Crystal  Space group  System  Functional  Surface energy σ [J/m2]
(100)-oriented tetragonal S₄SnY₅ surface  I4/m  13.3 Å thick  MACE-MPA-0 (machine-learned potential)  0.75